When the reaction Si(OH)3-OSi(OH)3 + HO2⁻ (aq, Si-O cleavage, anion O-O bond kept, SiO2 cluster model) (3 additional explicit water molecules, 1 M etchant, associative mechanism) is calculated with r2SCAN-D4/SMD//B3LYP-D4 (remark: this method missed its lab check), the overall free-energy barrier ΔG‡ (25 °C, largest climb from the reactants or any earlier minimum) is 59.2 kJ mol⁻¹ and the per-bond log10 TST rate (rate in s⁻¹) for 1 M etchant at T = 25 °C is 2.4.

When the gas-phase dissociative ionization e⁻ + Sn(NMe2)4 → Sn(NMe2)3 + NMe2⁺ + 2 e⁻ is calculated with PBE0-D3(BJ)//ωB97X-D3(BJ) (remark: not checked against measurements; a ground state's spin is unsure; the ion is taken intact, though it has a lower isomer), the thermochemical reaction threshold ΔE(0 K) is 10.85 eV.

We ran r2SCAN-D4//ωB97X-D3(BJ) on the NO3⁺ (weakly bound adduct) + H + 2e⁻ channel in electron-impact ionization of gas-phase HNO3 (parent molecule: nitric acid) and found that its thermochemical reaction threshold ΔE(0 K) is 15.86 eV.

We ran HSE06 on r2SCAN geometries on a Zn atom (bonded to 4 O; 3.74 Å from the defect) at an O vacancy holding one H (charge -1; as H on metal; the missing O was bonded to 1 Ga and 2 Zn; nearest metals Zn at 1.9 Å, Ga at 2.0 Å, Zn at 2.1 Å, Ga at 2.6 Å and Zn at 2.9 Å) in glassy InGaZnO4 (remark: such values missed their lab check; a learned potential made the glass; metals trap two of the electrons, and in HSE06 such forms are almost never as stable as charge +1; includes a lasting rearrangement of the glass) and found that its C_Q (e²qQ/h) of ⁶⁷Zn is 23.2 MHz.

We ran r2SCAN+rVV10 on perovskite CaTiO3:Y,Al (3 Y_Ca + 3 Al_Ti per 8 f.u.) (one special quasirandom structure, stress-free, space group P1, pseudo-cubic axes ordered a ≤ b ≤ c) (remark: not checked against measurements; the perovskite cell's tilts and polarity may come from its cation order; includes local shifts around the defects) and found that its mean polar displacement Δ_Ti along a is 0.003 Å, its average polar shift of Ti in the b direction is 0.010 Å and its average c-axis polar displacement of titanium atoms is 0.015 Å.

We ran rev-vdW-DF2 on the dissociation of Mo(NH)(CO)3* into Mo(NH)(CO)2* and CO* on Mo/N-terminated β-Mo2N(001) (remark: this method puts whole depositions too far uphill) and found that its reaction energy with each species adsorbed separately is -0.14 eV.

When a Zn atom (bonded to 4 O; 2.75 Å from the defect) at interstitial H (charge +1; as a hydroxyl; nearest metals Zn at 2.3 Å, In at 2.7 Å, Zn at 2.7 Å, Zn at 2.8 Å and In at 2.8 Å) in amorphous InZnO_x (In/Zn = 1/3) is calculated with HSE06 on r2SCAN geometries (remark: such values missed their lab check; a learned potential made the glass), the C_Q (e²qQ/h) of ⁶⁷Zn is 18.8 MHz.

We ran rev-vdW-DF2 on SiF adsorbed on Ru/Si-terminated CsCl-type RuSi(110) (remark: this method missed its lab check) and found that its E_f [HF(g)/SiH4(g)/H2(g) reference] is -1.82 eV.

When corundum Al2O3 (R-3c, cell relaxed at zero pressure) is calculated with r2SCAN+rVV10 (remark: not checked against measurements; the corundum cell's phonons weren't tested), the average bond length dav of Al is 1.899 Å and the effective number of nearest neighbors around Al is 5.8.

We ran r2SCAN ΔSCF on HSE06 geometries on an O atom (bonded to 1 Si at 1.59 Å and 1 Al at 1.78 Å with an angle of 132°; 2.7 Å from the defect's centre; 1.3 Å into the amorphous SiO2 from the interface) at an O vacancy (charge 0; 1.2 Å into the amorphous Al2O3 from the interface) in a stack of amorphous SiO2 capped with amorphous Al2O3 (remark: atoms' shifts narrowly missed their lab check; one small model of the interface) and found that its O 1s binding energy shift with respect to the same atom without the defect is -0.35 eV.

When chromium replacing titanium (Cr_Ti) in cubic strontium titanate is calculated with G0W0 from r2SCAN + r2SCAN relaxation energies (remark: less sure for a partly filled d or f shell; the host's gap is unsure; not converged with the cell's size; not checked against measurements), the E(2+/+) - E_VBM is 0.86 eV.

When the reaction Al(EtCp)Cl* → Al(EtCp)* + Cl* on Al/Ni-terminated NiAl(110) is calculated with harmonic transition-state theory on optB88-vdW//rev-vdW-DF2 (remark: the same calculation in rev-vdW-DF2 missed its lab check on barriers), the log10 of the forward rate constant in s⁻¹ at 200 °C is 10.6, the log10 of the forward rate constant in s⁻¹ at 300 °C is 10.9, the log10 of the forward rate constant in s⁻¹ at 400 °C is 11.1 and the 300 °C reverse rate constant per site at unit coverages, log10(k/s⁻¹) is 12.3.

When the gas-phase dissociative ionization e⁻ + MgF(NH2) → MgF + NH2⁺ + 2 e⁻ is calculated with B2GP-PLYP-D3(BJ)//ωB97X-D3(BJ) (remark: not checked against measurements), the thermochemical reaction threshold ΔE(0 K) is 14.56 eV.

We ran r2SCAN+rVV10 on the reaction Si-CH3 + CH3OH → Si-OCH3 + CH4 of one molecule with one Si-CH3 bond in carbon-doped oxide (SiCOH) with two CH3 for every three Si (amorphous Si27C18O45H54 model) (reaction product from one 1.83 Å bond picked for low TS energy, with 3 O and 1 C on the attacked Si and 3 H and 1 Si on the leaving C, whose other bonds made 111°, 111° and 111° with the reacting bond) (remark: the glass is a bond-switching model) and found that its Bader charge on the attacked Si atom is 3.26 e and its Bader effective charge of the O atom originating from the molecule is -1.39 e.

When hafnium replacing indium (Hf_In) in wurtzite indium nitride [P6_3mc] (using elemental reference phases for the atomic chemical potentials) is calculated with rev-vdW-DF2 with HSE06 band edges (remark: an unsure finite-size correction; not checked against measurements), the ΔHf (EF = E_VBM + Eg/2) is -4.87 eV and the most stable charge state with the Fermi level at midgap is 1 e.

When tricarbonyl(trimethylenemethane)ruthenium adsorbed on a full inhibitor layer of aniline (bound by aniline → C6H6N* + ½ H2; 1.9 per nm²), less one molecule per cell, on clean (0001) surface of ruthenium (in-plane cell area 1.57 nm²) is calculated with r2SCAN+rVV10, the shortest C–Ru distance between the molecule and the surface (C in the molecule, Ru in the surface) is 1.99 Å, the vertical distance of the precursor's Ru above the undisturbed layer's highest heavy atom is 0.1 Å and the adsorbate net charge from Bader analysis is -1.45 e.

We ran transition-state theory on optB88-vdW//r2SCAN+rVV10 on the reaction MoO2Cl2 → MoOCl2* + O* at a full inhibitor layer of butylamine (bound by BuNH2 → C4H10N* + ½ H2; 5.9 per nm²), less one molecule per cell, on clean (110) surface of molybdenum (1.54 nm² periodic slab, gas held at 10 Pa) (remark: not checked against measurements; from a constrained structure, not a true saddle; the adsorbed precursor is ionized, so this holds only at about one per cell; the top may be a constrained point on the way into the layer; with estimated vibrations) and found that its activation energy for reaction out of the adsorbed state from the Arrhenius equation at 400 °C is 0.28 eV and its log10 of the surface reaction rate constant relative to the adsorbed state, k in s⁻¹, T = 400 °C is 10.1.

When lithium replacing indium (Li_In) in c-indium oxide (charge -1, spin 1/2, on the In site with 6 O at a mean 2.19 Å, about C1 symmetry, nucleus: O with 1 Li at 2.09 Å and 3 In at 2.15 to 2.18 Å, 2.92 Å from the atom with the most spin) is calculated with r2SCAN on HSE06 geometries (remark: this charge is never the stable one; in a test radical the isotropic part was over 25% off the all-electron value), the ¹⁷O A_iso is -8.36 MHz and the ¹⁷O dipolar hyperfine coupling T (A∥ = a_iso + 2T) is -9.71 MHz.

When germanium replacing magnesium (Ge_Mg) in B1 magnesium oxide (N_defect = 1e20 cm^-3, charge state +2, free-carrier scattering omitted) is calculated with r2SCAN + T-matrix and Boltzmann transport (remark: this method missed its lab check on dopants that give free carriers; the defect's scattering is probably a little low), the mean defect-induced phonon scattering rate at 2 THz is 0.51 ns⁻¹, the mean defect-induced phonon scattering rate at 3 THz is 3.1 ns⁻¹, the mean defect-induced phonon scattering rate at 4 THz is 16 ns⁻¹, the mean defect-induced phonon scattering rate at 6 THz is 160 ns⁻¹, the mean defect-induced phonon scattering rate at 8 THz is 110 ns⁻¹ and the mean defect-induced phonon scattering rate at 12 THz is 130 ns⁻¹.

We ran PBE0-D3(BJ) on the gas-phase reaction InH2(OiPr) → InH3 + Me2CO (remark: not checked against measurements) and found that its ΔH(298 K) of reaction is 86.4 kJ mol⁻¹ and its molar reaction entropy Δ_rS_m at 298 K and 1 bar is 151 J/(mol K).

We ran HSE06 on r2SCAN geometries on an O atom (bonded to 3 In and 1 Ga; 2.52 Å from the defect) at an O vacancy holding two H (charge 0; as two H on metals; the missing O was bonded to 1 In and 2 Ga; nearest metals Ga at 1.9 Å, Ga at 2.0 Å, In at 2.2 Å, In at 3.5 Å and Ga at 3.7 Å) in amorphous InGaO_x (In/Ga = 1/1) (remark: such values missed their lab check; a learned potential made the glass) and found that its oxygen-17 quadrupolar coupling C_Q is 3.11 MHz.

We ran r²SCAN on an O atom (bonded to 2 In, 1 Ga and 1 Zn at 1.86 to 2.35 Å) in amorphous phase of In-Ga-Zn-O with 2:1:2 cation stoichiometry (quenched sample no. 4, free of defects) (remark: such values missed their lab check; a learned potential made the glass) and found that its oxygen-17 quadrupolar coupling C_Q is -1.74 MHz and its quadrupolar asymmetry is 0.64.

When epitaxial Mg strained to the in-plane lattice of W(100) (3-layer film) is calculated with r2SCAN+rVV10 (remark: the slab's magnetism may be an artefact), the surface work function is 3.62 eV, the d_min between first-ML atoms and substrate W is 2.85 Å and the top-layer spin magnetic moment per atom (Hirshfeld, absolute value) is 0.00 μB.

When the gas-phase conversion of TiCl4 to Ti(SiCl3)Cl3 via silylation by SiHCl3 with release of HCl is calculated with CCSD(T)//ωB97X-D3(BJ) (remark: not checked against measurements; its basis overbinds saddles with such heavy atoms, so the barrier is probably too low), the 298 K activation enthalpy for the singlet channel measured from the separated-reactant asymptote is 206.4 kJ mol⁻¹.

We ran ωB97M-V//PBE0-D3(BJ) on the gas-phase reaction InH3 → InH + H2 (remark: not checked against measurements) and found that its ΔH(298 K) of reaction is 19.0 kJ mol⁻¹, its reaction free energy at 298 K and 1 bar is -14 kJ mol⁻¹, its reaction free energy at 500 K and 1 bar is -36 kJ mol⁻¹ and its reaction free energy at 700 K and 1 bar is -59 kJ mol⁻¹.

We ran r2SCAN+rVV10 on Pca2₁ ZrO2 with 3.12% Sr on cation sites, compensated by vacancies on 1.56% of O sites ((001) layer biaxially strained by -1%, one Zr31SrO63 quasirandom cell, no configurational averaging) and found that its Q_Bader(Sr), mean is 1.59 e, its Q_Bader(Zr), mean is 2.68 e and its Q_Bader(O), mean is -1.35 e.

We ran RPBE + defect scattering theory on the silicon self-interstitial (Si_i) in ZrSi2 (zirconium disilicide) [Cmcm] (remark: not checked against measurements; another form has nearly the same energy) and found that its direction-averaged residual resistivity per atomic percent in the dilute limit is 45.1 μΩ cm per at.%.

We ran HSE on Hf-doped wurtzite Al0.67Sc0.33N with Hf on 6.25% of cation sites and charge-compensating vacancies on 2.08% of cation sites (zero external stress, random alloy modelled by one Al28Sc16Hf3N48 SQS) (remark: the same calculation in r2SCAN+rVV10 missed its lab check) and found that its electromechanical coupling coefficient k_t² is 23.8 %.

When the Ca + Cu system (two neutral atoms in free space) (lowest state found, E(AB) − E(A) − E(B)) is calculated with scalar-relativistic CCSD(T) (remark: not checked against measurements), the pair interaction energy at an interatomic distance of 1.2 Å is 30.30 eV, the pair interaction energy at an interatomic distance of 1.3 Å is 19.50 eV, the pair interaction energy at an interatomic distance of 1.4 Å is 12.66 eV, the pair interaction energy at an interatomic distance of 1.5 Å is 8.252 eV, the pair interaction energy at an interatomic distance of 1.6 Å is 5.394 eV and the pair interaction energy at an interatomic distance of 1.8 Å is 2.128 eV.

We ran rev-vdW-DF2 on CH3CHCH adsorbed on Ni-terminated δ-Ni2Si(100) (axes b < a < c) and found that its q_ads (Bader) is -0.73 e, its ΔΦ (after minus before adsorption) at one adsorbate per 1.05 nm² is -0.41 eV and its maximum harmonic vibrational wavenumber of the adsorbate is 3020 1/cm.

When the gas-phase ion-pair formation e⁻ + In(allyl)Me → InMe⁺ + allyl⁻ + e⁻ is calculated with ωB97M-V//ωB97X-D3(BJ) (remark: not checked against measurements), the thermochemical reaction threshold ΔE(0 K) is 7.44 eV.

When the reaction O-H* + Ru(EtCp)2 → O-Ru(EtCp)* + EtCpH (Ru(EtCp)2 = bis(ethylcyclopentadienyl)ruthenium) at a full inhibitor layer of butylphosphonic acid (bound by BuPO3H2 + OH* → PC4H10O3* + H2O; 4.5 per nm²), less one molecule per cell, on hydroxylated ZrO2(-111) in the monoclinic phase, with 4.5 bridging OH/nm² (in-plane cell area 1.33 nm²) is calculated with optB88-vdW//r2SCAN+rVV10 (remark: not checked against measurements; from a constrained structure, not a true saddle; the reference layer relaxed to a lower form), the energy of the transition state with respect to the separated reactants is 4.11 eV, the activation energy from the adsorbed state is 5.40 eV and the change in transition-state energy on inhibition, inhibited minus uninhibited, most favourable site on each surface is 3.58 eV.